formula & space group & case & theory & result \\
\hline
ordered MgS0.875Se0.125 & No. 156 & - & vdW-DF2 & theoretical smallest direct gap 2.706 eV \\
Ta2MoHg & Fm-3m & at 8 GPa & PBEsol & atomic volume 16.9 A^3/atom \\